We ran r2SCAN+D3(BJ) on orthorhombic GaB3N4 (Imm2, #44) (at 6 GPa) and found that its atomic volume is 9.3 Å3/atom.
When trigonal RuSe2 (ruthenium diselenide) (P-3m1, #164) is calculated with LDA (remark: doubtful: it includes the strain energy of another functional's geometry), the energy relative to the pyrite phase is 335.1 meV atom⁻¹.
We ran PBEsol on rhombohedral LaCoH6 (R-3m, #166) and found that its E_form is -0.48 eV per atom.
When hexagonal Ti4SnC2Se (P-6m2, #187) (at 20 GPa) is calculated with r2SCAN, the DOS within ~0.2 eV of E_F is 0.370 states/eV per atom.